DFT results

Task: estimate the r2SCAN meta-GGA result for Hf3Al4C6 [No. 166].
Answer: formation energy per atom -0.6 eV/atom

Task: estimate the r2SCAN meta-GGA result for Y6Ir2O [P21/c].
Answer: ρ 7.30 g/cm3, formation energy ΔEcp relative to the most competing phases 28 meV/atom, atomisation energy per atom 5.87 eV/atom and DOS(EF) 0.78 per eV per atom

Task: estimate the r2SCAN meta-GGA result for the (310) surface of CdZn3Se4 [P-43m] (remark: perhaps lowered by a distortion).
Answer: E_surf 0.6 J m-2

Q: What does GGA-PBEsol give for V3Cr2B6 [No. 65]?
A: The ρ is 5.88 g/cm3, the formation energy ΔEcp relative to the most competing phases is 13 meV/atom and the DOS(EF) is 0.56 per eV per atom.

Q: What does Boltzmann equation in r2SCAN, with Zn's mass set to 112.4 give for Mg5ZnO6 [C2/m] (temperature: 300, mass of: Zn, mass: 112.4)?
A: The directionally averaged κL at 300 K from the r2SCAN phonon BTE with one element's mass altered is 14.98 W/m-K, the maximum directional κL at 300 K from the r2SCAN phonon Boltzmann transport equation with one element's mass modified is 15.78 W/m-K, the κ_lat along the lowest-conductivity axis (T = 300 K, BTE, r²SCAN, mass of one atomic species changed) is 14.13 W/m-K, the κL,max/κL,min at 300 K (r²SCAN, BTE, mass of one element modified) is 1.12, the mean phonon thermal conductivity of the isotopically pure crystal at 300 K from the Boltzmann transport equation in r2SCAN, with the mass of one element altered is 15.63 W/m-K and the mean phonon Γ/ω at 300 K (r2SCAN BTE, atomic mass of one species altered) is 1.19 %.

Task: estimate the Boltzmann equation in r2SCAN result for GaAl2P3 [No. 9].
Answer: κph anisotropy ratio (max/min, 300 K, r2SCAN-BTE) 1.13, lowest directional κL at 300 K (r2SCAN, phonon BTE) 35.44 W/m-K, mean relative spectral width of the phonon modes at 300 K from Boltzmann transport theory at the r²SCAN level 0.40 % and average lattice thermal conductivity at 300 K (r2SCAN) 37.9 W/m-K

Q: What does r2SCAN meta-GGA give for Hf3SnO8 [No. 1] (nonmagnetic calculation)?
A: The formation energy per atom is -3.3 eV/atom.

Q: What does r2SCAN+U with independent particles and HSE06's gap, at 589 nm give for AgCu6VMo5O24 [P1] (gap: HSE06, wavelength: 589, thickness: 30)?
A: The sub-direct-gap refractive index n(589 nm) is 2.26 and the Δn at 589 nm (for hν < direct Eg) is 0.158.

Q: What does G0W0@r2SCAN, with spin-orbit coupling where it matters, averaged at 300 K, over all directions give for BaS3 [No. 113]?
A: The direction-averaged hole mass from G0W0 is 1.717 m₀.

Task: estimate the HSE06 hybrid DFT result for HfTi3O8 [P-1].
Answer: theoretical electronic band gap 4.1 eV

Task: estimate the r2SCAN meta-GGA result for ZrMnIr [No. 74].
Answer: total magnetic moment per atom 0.0 μB/atom

Task: estimate the rev-vdW-DF2 result for hexagonal ReB2.
Answer: total magnetic moment per atom 0.0 μB/atom

Q: What does r2SCAN+U give for SrV2(P2O7)2 [No. 2]?
A: The shear modulus μ is 40 GPa and the Young's modulus is 101 GPa.

Q: What does anisotropic Eliashberg theory in r2SCAN give for CaSmGa2Al2 [No. 44]?
A: The Tc within anisotropic Migdal-Eliashberg theory at the r2SCAN level is 1.7 K.

Task: estimate the r2SCAN meta-GGA result for BaIn2Sb4 [No. 62].
Answer: largest principal value of the r2SCAN BTE lattice thermal conductivity tensor at 300 K 1.33 W/m-K

Q: What does Boltzmann equation in r2SCAN give for CaGa2Te4 [No. 66]?
A: The Wigner coherence term as a fraction of the total lattice thermal conductivity at 300 K (r2SCAN, Boltzmann transport) is 9.09 %, the κph anisotropy ratio (max/min, 300 K, r2SCAN-BTE) is 2.31, the κ_lat along the lowest-conductivity axis (T = 300 K, r²SCAN) is 0.81 W/m-K, the mean relative spectral width of the phonon modes at 300 K from Boltzmann transport theory at the r²SCAN level is 3.06 % and the BTE-calculated mean phonon thermal conductivity κph at 300 K using the r²SCAN functional is 1.18 W/m-K.